Computed values

Q: What does r2SCAN on r2SCAN+rVV10 geometries give for one Cl2 molecule in amorphous GeSe2 (remark: not checked against measurements; a learned potential made the glass; for the intact gas, which may also react with the glass; in some cells the gas is partly an ion, which semilocal DFT favours)?
A: The solution energy E_sol at the lowest-energy site (gas-phase reference, negative = bound, median over 5 simulation cells) is -0.20 eV.

Q: What does CCSD(T) with measured sublimation enthalpies give for the overall reaction WCl6(g) + 3 HCOOH(g) → W(s) + 3 CO2(g) + 6 HCl(g)?
A: The 298 K reaction enthalpy is -0.57 eV.